DFT results

* (100) Si7C surface (space group I-42m, No. 121), 12.9 Å film: hybrid DFT (HSE06) electron affinity 4.58 eV
* Zr5Rh4Cu (space group P4/mmm): DFT (r2SCAN) volume 17.6 Å³ per atom